DFT results

crystal  symmetry  system  theory  density of states within about 0.2 eV of the Fermi level [states/eV per atom]  spin polarisation near the Fermi level [%]  largest spin moment on one atom [μB]
(11-20)-oriented Pt2SnU surface  P63/mmc  slab thickness = 4.1 Å  DFT (PBEsol)  2.385  56.04  1.796